First-principles data

We ran DFT (PBE) on a free-standing 2D crystal of Mo1 Nb1 Se4 (remark: doubtful) and found that its N(E) within ~0.4 eV of E$_{F}$ is 0.545 states/eV per atom.

When Si4Ge2CSn (space group P3m1) is calculated with DFT (PBE), the cell volume per atom is 20.4 Å3/atom.